DFT results

Task: estimate the TPSSh result for F6 Pd1 Rb2 (P-3m1, No. 164) (at 5 GPa).
Answer: theoretical minimum direct band gap 3.663 eV

Q: What does GGA-PBEsol give for V4 W1 Zr1 (F-43m, No. 216) (at 6 GPa)?
A: The mean density of states in a window of roughly ±0.2 eV centred on EF is 1.383 states/eV per atom.